1. AuNi<sub>5</sub>Te<sub>8</sub> [I-4m2]: optB88-vdW average DOS within approximately ±0.4 eV of the Fermi level 0.635 states/eV per atom
2. Fe<sub>3</sub>Co<sub>2</sub>Ni<sub>7</sub> [C2]: BEEF-vdW (remark: doubtful: it includes the strain energy of another functional's geometry) ΔE<sub>f</sub> -0.04 eV per atom
3. Pd<sub>3</sub>Cu<sub>7</sub> [C2/m], (1 0 0) surface plane, 19.3 Å thick film: HISS average DOS within approximately ±0.2 eV of the Fermi level 0.178 states/eV per atom
4. FeCuO3 [R-3], (0001) surface, 4.5 Å film: r2SCAN meta-GGA (remark: not the ground state) computed bandgap 0.00 eV